Calculated properties

Compound, Symmetry, System, Theory, Remark, Formation energy relative to that of off-center B on Ru's site [eV]
RuAl, Pm-3m, B on Al's site near Al on Ru's site, r2SCAN, not checked against measurements, -0.70